{"formula": "InGaZnO4", "sg": "#10", "case": "Sn dopant on a Ga site adjacent to a missing O atom, cation-ordered structure, O site coordinated by 1 Ga + 3 In, average distance 2.15 Å, total magnetic moment 0 μB for q = +3 and 1 μB for q = +2, metastable configuration for q = +2", "xc": "hybrid DFT (HSE06)", "remark": "one charge is never the lowest (negative U); the pair isn't bound at some charges; such values missed their lab check", "lattice relaxation energy in charge state +3, starting from the relaxed structure of charge state +2 [eV]": 1.53}
{"formula": "SiO2 glass", "case": "one He atom", "xc": "rev-vdW-DF2 on r2SCAN+rVV10 geometries", "remark": "not checked against measurements; a learned potential made the glass", "E(host + gas) − E(host) − E(free gas) at the most stable site (median of 5 cells) [eV]": -0.05}
{"formula": "GaN", "case": "Fe dopant on a Ga site adjacent to a missing N atom, charge +2, spin 2, about Cs symmetry, nucleus: Ga with 4 N at 1.92 to 1.95 Å, 3.24 Å from the atom with the most spin", "xc": "DD-PBE0 on HSE06 geometries", "remark": "the sign means little, as η is near 1", "⁶⁹Ga quadrupole coupling constant [MHz]": 7.19}
{"formula": "amorphous Si3N4 with 4.3 NH2 and 4.3 NH per nm² versus amorphous SiO2 with 4.1 OH per nm²", "case": "initial uptake of RuO4 with no inhibitor, precursor at 10 Pa", "xc": "transition-state theory on r2SCAN+rVV10 (no better than guessing on published processes)", "remark": "this method missed its lab check on sticking probabilities; first steps on ideal surfaces, not a film's selectivity; one patch of a glass that a learned potential made; the limits are for a further step that takes 1 s or no time; the slab has a lower form; this approach missed its lab check on selectivity", "lower limit of log10 of the uptake rate on Si3N4 over that on SiO2 at 150 °C": 0.9, "lower limit of log10 of the uptake rate on Si3N4 over that on SiO2 at 250 °C": 0.8, "lower limit of log10 of the uptake rate on Si3N4 over that on SiO2 at 350 °C": 0.7, "log10(r_Si3N4/r_SiO2) upper bound (150 °C)": 15.9, "log10(r_Si3N4/r_SiO2) upper bound (250 °C)": 15.2, "log10(r_Si3N4/r_SiO2) upper bound (350 °C)": 14.7}
{"formula": "W on Ga's site with added F near the interface of amorphous Al2O3 on amorphous InGaZnO4", "case": "6.7 Å into the amorphous InGaZnO4 from interface 1", "xc": "HISS", "remark": "one site in one model; shallow levels aren't counted; includes a wider rearrangement of the stack", "Fermi-level-independent charge state in the band gap of amorphous InGaZnO4 [e]": 2}
{"formula": "attack by the O atom of aqueous NH2OH on Ta2O5 (modeled by the TaO(OH)2-OTaO(OH)2 cluster) with rupture of the Ta–O bond", "case": "microsolvated by 3 extra waters, 1 mol/L etchant, metal binds the entering ligand first", "xc": "ωB97M-V/SMD//B3LYP-D4", "remark": "this method missed its lab check; includes the metal's uptake of water; the metal may hold too few waters; forms with a further bridge, which can be much lower, were left out", "reactant-complex free energy at 25 °C, referenced to the free reactants [kJ/mol]": -54.4, "Gibbs free energy of the first transition state (Ta-O bond formation and H transfer) relative to the separated reactants at 25 °C [kJ/mol]": -42.0, "Gibbs free energy of the first intermediate (bond intact, new non-water ligand on the metal) relative to the separated reactants at 25 °C [kJ/mol]": -82.0, "ΔG‡(TS2, H transfer) measured from the separated reactants at 25 °C [kJ/mol]": -59.7, "relative free energy of the bond-intact second intermediate bearing a new non-aqua ligand on the metal (25 °C, sum of isolated reactants set to zero) [kJ/mol]": -63.2, "ΔG(separated reactants → Ta-O cleavage TS3) at 25 °C [kJ/mol]": -28.9}
{"formula": "amorphous Ta2O5", "case": "reaction Ta-O + NH3 → Ta-NH2 + H-O of one molecule with one Ta-O bond, at one 2.07 Å bond picked as typical, with the attacked Ta bonded to 6 O, and the leaving O to 3 Ta at angles of 106° and 106° to the bond", "xc": "r2SCAN on r2SCAN+rVV10 geometries", "remark": "not checked against measurements; a learned potential made the glass; other bonds change too; the search is unsure in glasses with a metal", "ΔE(free molecule + empty glass → pre-reaction complex) [eV]": 0.71}
{"formula": "pristine W(110)", "case": "Mo(C6H6)2 adsorbed on a full inhibitor layer of acetylacetone (enol) (bound by Hacac → C5H7O2* + ½ H2; 2.7 per nm²), simulation cell cross-section 1.48 nm²", "xc": "r2SCAN+rVV10", "remark": "not checked against measurements; a structure isn't fully relaxed", "adsorption energy for molecular (undissociated) adsorption, negative if favourable [eV]": -0.66}
{"formula": "amorphous Ga2O3", "case": "Ga atom (neighbours O at 1.83, 1.89, 1.91 and 1.96 Å; nearest metal Ga at 3.00 Å; 1.88 Å from the defect) at an O vacancy (charge +1; the missing O was bonded to 3 Ga; nearest metals Ga at 1.6 Å, Ga at 1.9 Å, Ga at 2.3 Å, Ga at 3.0 Å and Ga at 3.7 Å)", "xc": "DFT (r2SCAN)", "remark": "not checked against measurements; a learned potential made the glass; this method's Ga and In couplings were 30 to 70% too small in two measured radicals; the isotropic part lacks core polarization; this form is never the stable one in HSE06", "isotropic ⁶⁹Ga hyperfine interaction A_iso [MHz]": 357, "⁶⁹Ga hyperfine tensor eigenvalue closest to zero [MHz]": 334, "intermediate-magnitude principal value of the ⁶⁹Ga hyperfine tensor [MHz]": 337, "largest-magnitude principal value of the ⁶⁹Ga hyperfine tensor [MHz]": 399}
{"formula": "a parallel bilayer of PtSe2 on HfSe2 with its upper layer shifted 5/12 of the cell's long diagonal from AbC CaB stacking", "case": "sites lettered from the bottom, anions in capitals, strained to a common lattice, AbC AbC is at 1/3", "xc": "r2SCAN+rVV10", "remark": "not checked against measurements", "E_rel (reference: AbC AbC stacking) [meV per unit cell]": 13.91, "interlayer distance between facing atomic planes [Å]": 3.134, "potential step (top vacuum minus bottom vacuum) [mV]": -40.4}
{"formula": "O interstitial in 1:3:2 (In:Ga:Zn) amorphous In-Ga-Zn oxide", "case": "net charge -1, bond distances: O-Ga 1.88 Å, O-In 2.11/2.18 Å", "xc": "DFT (r2SCAN)", "remark": "a learned potential made the glass", "Bader partial charge on that oxygen [e]": -1.07}
{"formula": "gas-phase reaction MoOCl4 + Si(OH)(OSiH3)3 → Mo(OSi(OSiH3)3)(OH)Cl4", "case": "second reactant: a molecular model of a lone silanol; surface modeled: silica", "xc": "transition-state theory with Eckart tunneling on PW6B95-D3(BJ)//ωB97X-D3(BJ) (ωB97X-V for some structures)", "remark": "not checked against measurements", "log10 k_HPL at 100 °C (k in cm³/molecule/s)": -27.7, "log10 k_HPL at 200 °C (k in cm³/molecule/s)": -25.4, "log10 k_HPL at 300 °C (k in cm³/molecule/s)": -23.9, "log10 k_HPL at 400 °C (k in cm³/molecule/s)": -22.9}
{"formula": "Si", "sg": "#227", "case": "Si interstitial at the 90° Shockley partial dislocation, Burgers vector 1/6⟨112⟩, line along ⟨110⟩, glide plane (111), core structure: glide set, with the double-period reconstruction, one defect per 15.4 Å of line", "xc": "HSE06 on r2SCAN geometries", "remark": "the same calculation in r2SCAN missed its lab check", "segregation energy from the bulk (charge state +2) to the dislocation core (charge state 0), Fermi level at mid-gap, sign chosen so that positive means attraction [eV]": 2.00, "binding energy to the dislocation in charge state +1 (positive = attractive) [eV]": 2.08, "binding energy to the dislocation in charge state 0 (positive = attractive) [eV]": 2.30, "binding energy to the dislocation in charge state -1 (positive = attractive) [eV]": 2.47}
{"formula": "the gas-phase reaction Zr(NH2)3(NMe2) → Zr(NH2)2(NMe2) + NH2", "xc": "a collision-limit estimate on CCSD(T)//PBE0-D3(BJ)", "remark": "not checked against measurements", "upper limit of log10 k∞ (k∞ in s⁻¹) at 200 °C": -27.4, "upper limit of log10 k∞ (k∞ in s⁻¹) at 300 °C": -19.5, "upper limit of log10 k∞ (k∞ in s⁻¹) at 400 °C": -14.0}
{"formula": "a shorted capacitor of tetragonal (P4mm) KNbO3 (001) between TiC(001) electrodes", "case": "16 cation planes thick, ending in NbO2 below and KO above, rock-salt TiC strained to fit the film, abrupt single-domain model, polarized away from the top interface", "xc": "LDA on r2SCAN+rVV10 geometries", "remark": "not checked against measurements; the electrode is strained by up to 8.1%; sensitive to the k-mesh; carriers spilled into the film in r2SCAN+rVV10, so barriers and fields reflect a pinned band edge, not the interface", "out-of-plane electric field in the film (negative when opposite to the polarization) [MV/cm]": -1.7}
{"formula": "N absorbed interstitially just under the Al-terminated (001) surface of CuAl2 (θ phase)", "case": "N coverage 9.6 atoms/nm² (7 per cell), most weakly bound atom at its most stable site 2.15–4.3 Å below the surface, the rest staying adsorbed", "xc": "r2SCAN+rVV10 on rescaled rev-vdW-DF2 geometries", "remark": "the same calculation in rev-vdW-DF2 missed its lab check on pure metals; the layer reconstructs the surface, and other reconstructions may be lower; a whole plane shifted sideways, so it may depend on the slab's size; metastable, as a structure with another adatom moved lies lower; reference state: metastable, as a structure with another adatom moved lies lower", "relative energy (on-surface nitrogen taken as zero) [eV]": -0.24}
{"formula": "isolated neutral Ar–Ti atom pair", "case": "lowest state identified, spin-unrestricted SCF", "xc": "scalar-relativistic r2SCAN", "⟨S²⟩ value at R = 3 Å": 6.00}
{"formula": "beta-Si3N4", "case": "Rh at an interstitial site, total magnetization (μB): 2 for q = +1, 1 for q = 0", "xc": "DFT (r2SCAN)", "remark": "such barriers missed their lab check, and real ones can be far lower", "electron capture barrier from Marcus theory (initial charge state +1) [eV]": 0.59, "Marcus barrier for valence-band hole capture by the 0 charge state [eV]": 0.62}
{"formula": "NaCl-type GaN with 12.5% Mg and 12.5% Hf substitution on the cation sublattice", "case": "zero pressure, one Ga36Mg6Hf6N48 SQS", "xc": "HSE06 on r2SCAN+rVV10 geometries", "remark": "the same calculation in r2SCAN+rVV10 missed its lab check", "relative energy with respect to the wurtzite phase [meV per formula unit]": 550.6}
{"formula": "4H-SiC(0001), with one H on each top Si atom, after adsorbing 4.1 H per nm²", "case": "0.98 nm^2 surface supercell", "xc": "r2SCAN+rVV10", "remark": "a rebuilt layer, which a real surface needn't reach; on the hexagonally stacked one of this polytype's two terraces", "mean net atomic charge (Bader) before modification, surface C that gains 1 added H neighbors [e]": -2.89, "mean Bader charge of surface C bonded to 1 added H, after modification [e]": -2.20, "mean C–Si back-bond length before modification, for back bonds that stay intact, surface C bonded to 1 of the added H [Å]": 1.883, "average length of the unbroken C–Si back bonds after surface modification, for surface C atoms with 1 added H attached [Å]": 1.868}
{"formula": "isolated neutral Ti–La atom pair", "case": "lowest-lying state found, measured from the free-atom dissociation limit", "xc": "scalar-relativistic Hartree-Fock", "remark": "not checked against measurements", "interaction energy at a separation of 1.3 Å [eV]": 52.91, "interaction energy at a separation of 1.4 Å [eV]": 36.14, "interaction energy at a separation of 1.5 Å [eV]": 24.96, "interaction energy at a separation of 1.6 Å [eV]": 17.41, "interaction energy at a separation of 1.8 Å [eV]": 8.775, "interaction energy at a separation of 2 Å [eV]": 4.609}
{"formula": "a vacancy of N at the 180° domain wall on (10-10) in wurtzite AlN", "case": "the zigzag inversion boundary IDB*, charge +1, one defect per 93 Å² of wall, wall moving held flat", "xc": "r2SCAN+rVV10", "remark": "not checked against measurements", "pristine-wall migration barrier for the same area of wall [eV]": 3.109}
{"formula": "GeF3Cl⁻(g) → GeF2Cl(g) + F⁻(g)", "xc": "ωB97M-V//ωB97X-D3(BJ)", "remark": "not checked against measurements", "dissociation energy at 0 K [eV]": 3.56}
{"formula": "a-In–Ga–Zn–O with cation ratio In:Ga:Zn = 1:1:4", "case": "O atom (bonded to 2 In and 1 Zn; 2.62 Å from the defect) at an O vacancy holding two H (charge +2; as one H on metal and a hydroxyl; the missing O was bonded to 2 Ga and 1 Zn; nearest metals Ga at 1.8 Å, Zn at 1.9 Å, Ga at 2.0 Å, Ga at 3.2 Å and Ga at 3.4 Å)", "xc": "HSE06 on r2SCAN geometries", "remark": "such values missed their lab check; a learned potential made the glass", "¹⁷O quadrupole coupling C_Q (eQV_zz/h) [MHz]": 4.78}
{"formula": "bare (001) surface of C54-TiSi2", "case": "surface Ti atom (bonded to 8 Si, and to Cl and Ti of the adsorbate; level with the adsorbate-free surface's top heavy atom; one of 2 alike) beside reacted TiCl4 (split into Cl3Ti (on Si and Ti) and Cl (on Ti)), adsorbate coverage of 0.64 per nm²", "xc": "r2SCAN ΔSCF on r2SCAN+rVV10 geometries", "remark": "its lab check passed, but had no case like this; the thin slab distorts; the surface is metastable, as it has a lower form; its calibration, in a metal, may not carry over; other products may be lower", "BE(Ti 2p3/2) relative to the Fermi edge with single-line experimental calibration [eV]": 453.99}
{"formula": "gas-phase dissociative ionization e⁻ + Al(iPr)3 → Al(iPr)2⁺ + iPr + 2 e⁻", "xc": "ωB97M-V//ωB97X-D3(BJ)", "remark": "not checked against measurements", "thermochemical threshold Eth(0 K) [eV]": 8.92}
{"formula": "amorphous In-Ga-Zn oxide (In:Ga:Zn = 3:1:2)", "case": "O atom (bonded to 3 In and 1 Zn at 2.14 to 2.21 Å), defect-free, quenched sample 1", "xc": "HSE06 on r2SCAN geometries", "remark": "such values missed their lab check; a learned potential made the glass", "¹⁷O quadrupole coupling C_Q (eQV_zz/h) [MHz]": 3.69}
{"formula": "ψ-Au3In2", "case": "r2SCAN-relaxed structure", "xc": "r2SCAN + Boltzmann transport with a constant relaxation time", "remark": "this method missed its lab check on Hall coefficients for a constant mean free path; the lattice has imaginary phonons at 295 K in one or more functionals", "ordinary RH (B ∥ a, B → 0, 295 K) [×10⁻¹⁰ m³/C]": 0.913, "low-field ordinary RH (295 K, H ∥ c) [×10⁻¹⁰ m³/C]": 0.852, "directionally averaged low-field Hall coefficient R0 at T = 295 K [×10⁻¹⁰ m³/C]": 0.892}
{"formula": "gaseous NbCl5(OH2)⁺", "case": "doublet, cation of: aquapentachloroniobium", "xc": "ωB97X-D3(BJ)", "zero-point energy [eV]": 0.869}
{"formula": "the first transition state in the aqueous cleavage of the Si-Si bond of SiH(SiH3)2-SiH3 (a cluster model of silicon) by water", "case": "3 further explicit waters, in pure water, direct path with no adduct; at this point: Si-O forms, Si-Si breaks and H transfer", "xc": "ωB97M-V/SMD//B3LYP-D4", "Wiberg bond order (WBO) of the silicon–silicon bond to the leaving group": 0.28, "IAO charge on the central Si atom [e]": 0.57, "IAO partial charge of the leaving silicon atom [e]": -0.17, "Wiberg bond index of the forming Si–O bond": 0.65}
{"formula": "reaction cyclo[C(C(C)(CH2))CCC(CH2)CHCH]* → cyclo[C(CH2)CCCCHCH]* + CH2CC* on Ru(10-15)", "xc": "rev-vdW-DF2", "remark": "not checked against measurements", "reaction energy with each species adsorbed separately [eV]": 0.49}
{"formula": "wurtzite GaN with Mg on 8.33% of the cation sites and Ti on 8.33% of the cation sites", "case": "(0001) film at -2% biaxial strain, one quasi-random Ga40Mg4Ti4N48 cell, single domain", "xc": "DFT-LDA", "remark": "not checked against measurements", "piezoelectric constant e33 [C/m²]": 0.72, "piezoelectric constant e31 [C/m²]": -0.65, "piezoelectric constant e15 [C/m²]": -0.39, "effective piezoelectric stress coefficient e31,f of a clamped film [C/m²]": -0.87}